First-principles data

[GGA-PBEsol] anatase TiO2 with 1 In for Ti and 1 V for Ti in 16 formula units, lowest arrangement found, stress-free, space group P1, the ideal anatase cell's axes a ≤ b (remark: the same calculation in PBEsol on the r2SCAN+rVV10 structure missed its lab check): ion-clamped dielectric constant in the a direction = 6.67, clamped-ion permittivity along the b axis = 6.51, optical dielectric constant along the c axis = 6.16
[GGA-PBEsol] Ruddlesden-Popper Sr5Ti4O13 with 2 K for Sr and 2 Ta for Ti in 2 formula units, lowest arrangement found, stress-free, space group C2, the ideal Ruddlesden-Popper cell's axes a ≤ b (remark: the same calculation in PBEsol on the r2SCAN+rVV10 structure missed its lab check): ion-clamped dielectric constant in the a direction = 5.44, clamped-ion permittivity along the b axis = 5.44, optical dielectric constant along the c axis = 5.00
[DFT-LDA] CaTiO3–CaZrO3 perovskite superlattice with (111) orientation, layers 1 and 1 cation planes thick, unstressed P21/c cell, pseudo-cubic axes ordered a ≤ b ≤ c (remark: the same calculation in PBEsol on the r2SCAN+rVV10 structure missed its lab check): ion-clamped dielectric constant in the a direction = 5.34, clamped-ion permittivity along the b axis = 5.41, optical dielectric constant along the c axis = 5.41
[DFT-LDA] perovskite PbTiO3 with 6 Ti replaced by Zr in a supercell of 8 formula units, one SQS supercell, zero stress, Cc symmetry, apc ≤ bpc ≤ cpc (remark: the same calculation in PBEsol on the r2SCAN+rVV10 structure missed its lab check): ion-clamped dielectric constant in the a direction = 6.61, clamped-ion permittivity along the b axis = 6.61, optical dielectric constant along the c axis = 6.51
[PBEsol on r2SCAN+rVV10 geometries] (In, F) co-substituted perovskite SrZrO3 (1 In on Zr sites and 1 F on O sites per 8 formula units), lowest-energy configuration found, zero stress, space group P1, pseudocubic axes with a ≤ b ≤ c (remark: this method missed its lab check): ion-clamped dielectric constant in the a direction = 4.55, clamped-ion permittivity along the b axis = 4.55, optical dielectric constant along the c axis = 4.44
[DFT-LDA] bismuth- and fluorine-doped TiO2 anatase (1 Bi in place of titanium and 1 F in place of oxygen in 16 formula units), relaxed to zero stress, lowest-energy configuration sampled, SG P1, axes as in ideal anatase, a ≤ b (remark: the same calculation in PBEsol on the r2SCAN+rVV10 structure missed its lab check; functionals give different space groups): ion-clamped dielectric constant in the a direction = 6.48, clamped-ion permittivity along the b axis = 6.86, optical dielectric constant along the c axis = 6.26